Calculated properties

r2SCAN run on Bi2WO6 (Aea2), (110) surface finished: surface energy = 0.65 J/m2
r2SCAN+rVV10 run on MnAs₂Se₄(0001) slab (No. 166) finished: surface energy = 0.15 J/m2
r2SCAN run on Zr₃Zn(101) slab (No. 139) finished: surface energy = 1.81 J/m2
r2SCAN run on Zr₂S₃(013) slab (No. 70) finished: surface energy = 0.58 J/m2